Calculated properties

[r2SCAN+rVV10] initially unpassivated niobium (110) surface with sulfur adsorbed to an areal density of 4.3 atoms/nm², reaction H2S(g) → S(surface) + H2(g), 0.92 nm^2 surface supercell (remark: this method missed its lab check): mean reaction energy between zero coverage and this coverage = -3.61 eV
[RPBE//r2SCAN+rVV10] restructured low-cristobalite SiO2(101) carrying NH2, after uptake of 3.7 HCl nm⁻², reaction HCl(g) → HCl(surface, split or whole), 1.63 nm^2 surface supercell (remark: not checked against measurements; the surface is metastable, as it has a lower form): mean reaction energy between zero coverage and this coverage = -0.63 eV, average reaction energy from 2.5 per nm² to this coverage = -0.62 eV